At the DFT (PBEsol) level, a (010) film of NiSi (thickness ≈ 8 Å) shows a work function φ of 4.9 eV.